Calculated properties

Q: What does r2SCAN with HSE06 band edges give for HfRu/gallium nitride (0001̄) (remark: this method failed its lab check)?
A: The electron Schottky barrier is 1.57 eV and the hole Schottky barrier is 1.59 eV.